First-principles data

Formula & Space group & System & Theory & Remark & Result & experiment \\
\hline
TaFeRu2 & Fm-3m & - & r²SCAN & - & formation energy -0.31 eV/atom & - \\
Be2K2S4Te & C2/m & start: r²SCAN & GW (G0W0@r2SCAN) & - & computed band gap 3.17 eV & - \\
lithium hydride & P63/mmc & - & r2SCAN+D4 & - & formation energy -0.47 eV/atom & LiH (NaCl type, Fm-3m): formation enthalpy = -91 kJ/mol (298 K) \\
Rb2MgSiSe4 & C2 & - & r2SCAN+rVV10 & - & net magnetic moment 0.00 μB/atom & - \\
LuO6SbSr2 & R-3 & - & r²SCAN & - & net magnetic moment 0.00 μB/atom & - \\
2H-tantalum ditelluride & P63/mmc & - & r2SCAN+rVV10 & - & formation energy -0.40 eV/atom & - \\
CoTa & Pmma & - & GGA-PBE & - & density 13.96 g/cm³; energy above competing phases 115 meV/atom; cohesive energy 6.72 eV/atom; states at Fermi level 0.83 per eV per atom & - \\
BaCdSbP & P4/nmm & - & r2SCAN+rVV10 & - & share of sunlight that a flat surface absorbs 55 %; plasmonic quality −ε1/ε2 at 633 nm 0.00; reflectance at 633 nm 26 % & - \\
K2MgO4Ti & P2/m & - & HSE & - & net magnetic moment 0.00 μB/atom & - \\
P2PmRu2 & I4/mmm & - & r²SCAN & - & density 8.40 g/cm³; energy above competing phases -44 meV/atom; states at Fermi level 0.42 per eV per atom & - \\
Li12Sb3Sn & Pm-3m & - & r²SCAN & - & phonon-limited resistivity at 300 K 46.6 μΩ cm & - \\
Al2AuMg & Cmcm & - & GGA-PBEsol & - & volume 17.9 Å³/atom & - \\
beta-niobium monohydride & - & - & r²SCAN & - & root-mean-square Fermi velocity 7.20 10⁵ m/s; ratio of the middle to the lowest plasma frequency 1.1 & - \\
MgP2Se6Sn & P-1 & - & r²SCAN & - & density 4.56 g/cm³; cohesive energy 3.13 eV/atom & - \\
B4Mn3 & Immm & - & GGA-PBE & - & formation energy -0.40 eV/atom & formation enthalpy = -236.4 kJ/mol (orthorhombic, 298 K) \\
BaNd3ON3 & P4/mmm & - & r²SCAN & 4f moments left out & net magnetic moment 0.00 μB/atom & - \\